First-principles data

With GGA-PBE, we obtain for Li6AsPO8 in Pm (remark: doubtful: it includes the strain energy of another functional's geometry) an energy of mixing from Li3PO4 and Li3AsO4 in the Pmn21 structure of 2.410 meV/atom.